Simulation summary

orthorhombic O2 Sr1 (Cmcm, no. 63), Sr-site Bi, substitution level 1/12 / AM05 / net spin moment of the cell: 1 μB / largest spin moment on one atom: 0.315 μB
tetragonal F4 Fr2 Pd1 (P4/mmm, no. 123), Pd-site Al, substitution level 1/4 / BEEF-vdW (remark: doubtful: a missing or small moment may come from starting with too little spin, or none) / net spin moment of the cell: 0.001 μB / largest spin moment on one atom: 0.001 μB
Hg1 Se2 Te1, Se-site As in a sheet, substitution level 1/24 / r2SCAN+D3(BJ)-ATM / net spin moment of the cell: 1 μB / largest spin moment on one atom: 0.099 μB
tetragonal Cu1 F4 Sr1 (I4/mcm, no. 140), F-site Cl, substitution level 1/16 / r2SCAN+D3(BJ) / net spin moment of the cell: 4 μB / largest spin moment on one atom: 0.787 μB
rhombohedral Bi1 F6 Mo1 (R-3, no. 148), neutral Bi-on-Mo antisite defect, periodic cell with 32 atoms / r2SCAN / net spin moment of the cell: 9 μB / largest spin moment on one atom: 1.974 μB
monoclinic Al4 Ga4 N7 P1 (Cm, no. 8), neutral P interstitial, periodic cell with 32 atoms / HSE06 (remark: doubtful) / net spin moment of the cell: 0.333 μB / largest spin moment on one atom: 0.095 μB
monoclinic I3 Nb1 Se1 (C2/c, no. 15), Se-site Sb, substitution level 1/8 / rVV10 (remark: doubtful: it relaxed to a cell whose proportions differ from the given one's by over 8%) / net spin moment of the cell: 1 μB / largest spin moment on one atom: 0.187 μB
tetragonal Fr1 Na2 S4 Sb1 (I-42m, no. 121), Sb-site Si, substitution level 1/4 / BEEF-vdW / net spin moment of the cell: 0.999 μB / largest spin moment on one atom: 0.147 μB
ZB GaAs, Ga-site Ir, substitution level 1/16 / r2SCAN+rVV10 / net spin moment of the cell: 2 μB / largest spin moment on one atom: 0.847 μB
Mn4SnO8 (C2/m), neutral O vacancy (site 2 of 3), 26-atom cell / PBEsol (remark: not the ground state; doubtful: the moment doesn't fit the electron count, so bands are partly filled on this k-mesh) / net spin moment of the cell: 33.89 μB / largest spin moment on one atom: 4.122 μB
D0c Pt3Al, Al-site Ni, substitution level 1/8 / r2SCAN / net spin moment of the cell: 0.003 μB / largest spin moment on one atom: 0.000 μB
monoclinic As1 Ba1 O5 Sc1 (C2/c, no. 15), neutral vacant Ba site, periodic cell with 32 atoms / r2SCAN / net spin moment of the cell: 2 μB / largest spin moment on one atom: 0.732 μB
Li2MnSnSe4 (I-4), Ag substituting for Mn, 1 in 4 / CAM-B3LYP (remark: doubtful: the k-mesh, or the interpolation on it, may be too coarse) / net spin moment of the cell: 4 μB
rhombohedral KNbO3 (R3m, no. 160), Nb-site Mn, substitution level 1/7 / WC (remark: doubtful) / net spin moment of the cell: 3.924 μB
trigonal Se5 Te1 Zn6 (P31m, no. 157), neutral vacant Zn site (site 2 of 3), periodic cell with 36 atoms / r2SCAN / net spin moment of the cell: 0.036 μB / largest spin moment on one atom: 0.019 μB
trigonal Al1 In2 N6 Sc3 (P-3m1, no. 164), neutral vacant In site, periodic cell with 36 atoms / mTASK (remark: doubtful: the moment doesn't fit the electron count, so bands are partly filled on this k-mesh) / net spin moment of the cell: 1.938 μB / largest spin moment on one atom: 0.220 μB
rhombohedral Ba3 O9 W2 (R-3c, no. 167), W-site Al, substitution level 1/4 / r2SCAN / net spin moment of the cell: 3 μB / largest spin moment on one atom: 0.653 μB
orthorhombic Al3 B2 In3 N8 (Cmm2, no. 35), neutral vacant N site (site 4 of 4), periodic cell with 32 atoms / PBEsol / net spin moment of the cell: 0.998 μB / largest spin moment on one atom: 0.095 μB
orthorhombic O3 Se1 Sr1 (Pnma, no. 62), Se-site Sb, x_Sb = 12.5% / r2SCAN / net spin moment of the cell: 1 μB / largest spin moment on one atom: 0.222 μB
cubic Al1 Be4 Co1 (F-43m, no. 216), neutral vacant Co site, periodic cell with 48 atoms / r2SCAN+rVV10 / net spin moment of the cell: 1 μB / largest spin moment on one atom: 0.176 μB
rhombohedral Fe1 La2 Li1 O6 (R-3, no. 148), Fe-site Rh, substitution level 1/4 / PBEsol (remark: not the ground state) / net spin moment of the cell: 11 μB / largest spin moment on one atom: 2.199 μB
monoclinic Al1 In2 P3 (Pm, no. 6), neutral P interstitial, periodic cell with 24 atoms / rVV10 (remark: doubtful) / net spin moment of the cell: 0.107 μB / largest spin moment on one atom: 0.025 μB
orthorhombic Co1 O8 Sr4 Ti1 (Cmmm, no. 65), neutral O interstitial, periodic cell with 28 atoms / HSE06 (remark: doubtful) / net spin moment of the cell: 2 μB
trigonal O6 Sn1 V2 (P-31m, no. 162), neutral Sn interstitial, periodic cell with 27 atoms / AM05 (remark: doubtful: the result may owe much to the strain of another method's geometry) / net spin moment of the cell: 5.682 μB / largest spin moment on one atom: 0.830 μB